Computed values

Calculations on CoRh₇ in I4/mmm, No. 139 with PBEsol yield a ΔEf of 0.0 eV per atom. Calculations on PtHf₈ in I4/mmm, No. 139 with PBEsol (remark: without LO-TO splitting) yield a highest phonon wavenumber at q = 0 (without LO–TO splitting) of 148 cm^-1. Calculations on C₂H₈ClNOGe in P1̄, No. 2 with B3PW91 yield a computed minimum direct band gap of 5.905 eV. With LDA, we obtain for Pb₄CdSe₅ in I4/mmm, No. 139 (remark: doubtful: the gap is so narrow that the bands may be crossed or inverted) a computed minimum direct band gap of 0.344 eV. With GAM, we obtain for MoWB4 in R-3m (R-3m order with 14% unlike pairs) an electronic density of states near the Fermi level (within about 0.4 eV) of 0.271 states/eV per atom. Calculations on RhFeNb₆ in Pm3̄, No. 200 with PET-OMat-S (machine-learned potential) yield a cell volume per atom of 17 Å³ per atom. With HSE06, we obtain for Cu3AgPb2Te6 in P1 an electronic density of states near the Fermi level (within about 0.4 eV) of 0.188 states/eV per atom. With r²SCAN, we obtain for BaTa4S6 in P4/mmm a K0 of 108 GPa. Calculations on InAlLa₂O₆ in R3̄, No. 148 with HSE06 yield a computed minimum direct band gap of 6.054 eV. Calculations on CsRb3P2F10 in Pmm2 with PBEsol (remark: doubtful) yield a directional harmonic mean hole mass ⟨1/mh*⟩⁻¹ of 5.839 m_0. Calculations on Al₂CoFe₄ in R3̄m, No. 166 (in the Fe₄CoGa₂ lattice) with r²SCAN yield a magnetic moment of 1.5 Bohr magnetons per atom. With r²SCAN, we obtain for ZrCoNi in Cmcm a θD^el of 364.4 K. Calculations on Cu₅AgNi₂ in C2/m, No. 12 (ε_biax = +2% in the (010) plane) with PBEsol yield a longest Cu bond length in the first coordination shell of 2.729 Å and an εzz (z normal to the (010) plane) of -1.514 %. With r²SCAN, we obtain for Ni₃Pt₃FeMn in C2/m, No. 12 a longitudinal wave velocity of the polycrystalline aggregate of 5.034 km/s, a shear sound speed (polycrystalline) of 2.731 km/s and a θD^el of 384.8 K. Calculations on PbLi4P2 in Cmmm with r2SCAN+D3(BJ) yield a cell volume per atom of 17 Å³ per atom. Calculations on Ga₂Al₂N₂PAs in Amm2, No. 38 (ordered, space group Amm2, 67% unlike pairs) with r²SCAN yield a cell volume per atom of 16 Å³ per atom. Calculations on C₆H₂Br₄ in P2₁/c, No. 14 (in the C₆H₂Cl₄ lattice) with HSE06+D3(BJ) yield a computed minimum direct band gap of 4.375 eV. With WC, we obtain for ZnIrCrTi in F4̄3m, No. 216 a M_orb for the most magnetic atomic species of 0.046 μB. With r²SCAN, we obtain for Ga₂In₄N₃As₃ in P3m1, No. 156 (ε_biax = +2.25% in the (0001) plane) a cell parameter a of 3.879 Å, a c-axis lattice parameter of 18.90 Å, a theoretical density of 5.837 g/cc, a mean nearest-neighbour distance of 2.274 Å, a min. As–1NN distance of 2.403 Å and a longest As bond length in the first coordination shell of 2.669 Å. With MS2, we obtain for MoFe₂ in P6₃/mmc, No. 194 (ε_biax = +1.5% in the (112̄0) plane) a computed band gap of 0.0 eV. With PBEsol, we obtain for AlNi₂Sr₂ in Immm, No. 71 an electronic density of states near the Fermi level (within about 0.2 eV) of 0.541 states/eV per atom. With HSE06, we obtain for AlNi₃WMo₂Ge₂ in Pm, No. 6 an electronic density of states near the Fermi level (within about 0.2 eV) of 0.468 states/eV per atom. Calculations on RuIr₃O₈ in Immm, No. 71 with PBEsol+DMFT yield a largest long-lived d-shell local moment in the paramagnetic state of 0.296 μB, a maximum instantaneous local moment of a d shell of 1.426 μB and a quasiparticle mass renormalization of 1.121. With MACE-MPA-0 (machine-learned potential), we obtain for MoBiF6 in R-3 a frequency of the lowest Γ-point optical mode (negative values denote imaginary frequencies) of 89.28 cm^-1.